- Pt on Si's site near the interface of SiO2 on Si(001), 3.6 Å into the Si from interface 1: TASK (remark: one site in one model) 0/-1 CTL with respect to the VBM of Si 0.64 eV
- a Si dangling bond (backed by two Si and one O) with added O near the interface of HfO2/SiO2 on Si(001), 0.6 Å into the Si from interface 1, the upper (001) face of Si against SiO2: HSE06 (remark: one site in one model; one charge is only metastable; a lower structure may be missing; the passivant also bonds to other atoms; the defect moves or rebonds away from this site; this method missed its lab check) +1/0 CTL with respect to the VBM of Si 1.92 eV